First-principles data

1. Pb₂CdTe₃(001) surface (Immm, No. 71), film 19.9 angstroms in thickness: HISS ionization potential 4.89 eV
2. BaAl₂S₄(100) surface (I422, No. 97), film 15.3 angstroms in thickness: PBEsol+D3(BJ) ionization potential 6.15 eV
3. ordered InGaS₁.₅Te₁.₅, 2D sheet: DFT (LDA) (remark: doubtful) ionization potential 5.19 eV
4. Pd₃Zn₂O₈(100) surface (C2/m, No. 12), film 9.4 angstroms in thickness: DFT-r2SCAN ionization potential 7.09 eV
5. ZrRhAs(110) surface (F4̄3m, No. 216), film 8.5 angstroms in thickness: DFT (LDA) ionization potential 4.21 eV
6. SrAuP(100) surface (I4₁md, No. 109), film 4.3 angstroms in thickness: SG4 ionization potential 1.95 eV
7. PbZrF₆(110) surface (Cmme, No. 67), film 12.5 angstroms in thickness: DFT-HSE06 ionization potential 9.50 eV
8. BaMgBiH (P4/nmm), (101) surface, 8.4 Å film: DFT-HSE06 ionization potential 4.56 eV